* rhombohedral Li$_2$TlAsBr$_6$ (No. 148): PET-OMat-S (machine-learned potential) lowest ω$_{opt}$(Γ) (< 0 if imaginary) 27.06 cm^-1
* orthorhombic Rh$_3$PtAl$_4$ (No. 47): MACE-MPA-0 (machine-learned potential) lowest ω$_{opt}$(Γ) (< 0 if imaginary) 80.89 cm^-1
* orthorhombic ZnBiI (No. 63): r2SCAN+D3(BJ) lowest ω$_{opt}$(Γ) (< 0 if imaginary) 12.89 cm^-1
* V3Au2 (I4/mmm): SevenNet-l3i5 (machine-learned potential) (remark: doubtful: it relaxed to a cell whose proportions differ from the given one's by over 8%) lowest ω$_{opt}$(Γ) (< 0 if imaginary) 69.83 cm^-1
* ZrFeRhGa (F-43m), at 3 GPa: PET-OMAD-S (machine-learned potential) lowest ω$_{opt}$(Γ) (< 0 if imaginary) 193.7 cm^-1
* Hf4PdGa (I422): PBEsol lowest ω$_{opt}$(Γ) (< 0 if imaginary) 72.01 cm^-1, e-ph resistivity at room temperature (I ∥ ab) 191.3 μΩ-cm, phonon-limited resistivity along the c axis at room temperature 46.79 μΩ-cm, EPC constant λ 0.766, conduction-electron mean free path at room temperature 2.143 nm
* orthorhombic In$_2$SbAsS$_6$ (No. 31): PET-OMAD-S (machine-learned potential) lowest ω$_{opt}$(Γ) (< 0 if imaginary) 16.29 cm^-1
* orthorhombic TiMo$_2$TaSi$_4$ (No. 25), -3% uniaxial strain along [010]: PBEsol lowest ω$_{opt}$(Γ) (< 0 if imaginary) 49.28 cm^-1
* Ba2LaNbO6 (C2/m), +2% uniaxial strain along [010]: PBEsol lowest ω$_{opt}$(Γ) (< 0 if imaginary) 45.53 cm^-1, direction-averaged optical dielectric constant 4.927, isotropically averaged refractive index n(λ → ∞) 2.220
* phi-AgIn2 (I4/mcm), -2% biaxial strain in the (001) plane: PET-MAD-S 1.6 (machine-learned potential) lowest ω$_{opt}$(Γ) (< 0 if imaginary) 35.48 cm^-1
* orthorhombic ordered MnSb$_{0.2}$As$_{0.8}$ (No. 71): r2SCAN lowest ω$_{opt}$(Γ) (< 0 if imaginary) 53.84 cm^-1
* L12 TaRh3 (Pm-3m), +2.4% uniaxial strain along [001], other dimensions held: PBEsol lowest ω$_{opt}$(Γ) (< 0 if imaginary) 113.6 cm^-1
* rhombohedral V$_2$IrC (No. 160), +1% uniaxial strain along [11-20]: PET-OMat-S (machine-learned potential) lowest ω$_{opt}$(Γ) (< 0 if imaginary) 119.9 cm^-1
* W2CrFe (Fm-3m), on the lattice of Ta2CrFe: PBEsol lowest ω$_{opt}$(Γ) (< 0 if imaginary) 146.4 cm^-1
* tetragonal MgLa$_2$InN (No. 123): AM05 lowest ω$_{opt}$(Γ) (< 0 if imaginary) 61.05 cm^-1
* trigonal AcScTeO$_6$ (No. 149), +2% uniaxial strain along [0001]: r2SCAN lowest ω$_{opt}$(Γ) (< 0 if imaginary) 100.5 cm^-1